Calculated properties

| formula | space group | system | theory | volume in LDA [Å³ per atom] | formation energy in LDA [eV per atom] |
|---|---|---|---|---|---|
| CaCoSc2SbI4 | R3m | compare: mixture | LDA | 28.88 | -1.235 |
| rhombohedral As₂Ca₆Se₅Zn₂ | R-3m, #166 | compare: mixture | LDA | 22.68 | -1.636 |